DFT results

formula; system; theory; remark; initial-state contribution to the O 1s binding energy shift from the average over O atoms in the defect-free film [eV]; O 1s BE shift (initial state only, same atom, defective minus pristine) [eV]
amorphous-phase InGaZnO4; "O atom (bonded to 1 In and 2 Ga; 3.88 Å from the defect) at interstitial H (charge +1; as a hydroxyl; nearest metals Ga at 2.5 Å, In at 2.7 Å, In at 2.8 Å, Ga at 3.1 Å and In at 3.1 Å)"; r²SCAN; "not checked against measurements; a learned potential made the glass; without the cell's charged background, about 0.2 eV higher per unit of positive charge; with the core hole its sign may differ"; 0.29; 0.05